PET-OMat-S (machine-learned potential) gives Nb3VCr2Co2 (Cmcm) a transverse sound velocity vt of the polycrystalline aggregate of 2.553 km s⁻¹ and a Debye temperature derived from elastic moduli of 354.9 K. MACE-MPA-0 (machine-learned potential) gives monoclinic As2B5N3 (Cm) (remark: doubtful: it relaxed to a cell whose proportions differ from the given one's by over 8%) a Debye temperature derived from elastic moduli of 838.1 K. vdW-DF2 predicts that orthorhombic BaCu3InS4 (Ama2) has a median photon energy hν for optical transitions of 4.599 eV. G0W0+BSE gives monoclinic Bi2O7Si2 (C2/m) (+1% biaxial strain in the (001) plane) a refractive index n at 589 nm with electron-hole interaction of 2.071. r2SCAN predicts that orthorhombic ordered IrRh2Al1.5Ga1.5 (Pmmm) (+2.4% uniaxial strain along [100]) has a cell volume per atom of 13.5 Å³ per atom. In the lab, ZnS (sphalerite, F-43m) shows a band gap of 3.6 eV. r2SCAN gives ZnS (P42/mnm) a calculated minimum direct band gap of 2.864 eV. SevenNet-0 (machine-learned potential) gives monoclinic FeHfTa4 (C2/m) (remark: doubtful: it relaxed to a cell whose proportions differ from the given one's by over 8%) a Voigt–Reuss–Hill shear modulus of 26.38 GPa, a Young's modulus (Voigt–Reuss–Hill average) of 75.21 GPa, a Poisson's ratio (Voigt–Reuss–Hill average) of 0.425, a longitudinal sound velocity vl (polycrystalline) of 3.691 km s⁻¹, a transverse sound velocity vt of the polycrystalline aggregate of 1.329 km s⁻¹ and a Debye temperature derived from elastic moduli of 172.3 K. HISS gives trigonal Nb10Pb7 (P-31m) (-1.6% biaxial strain in the (0001) plane) a cell volume per atom of 20.3 Å³ per atom.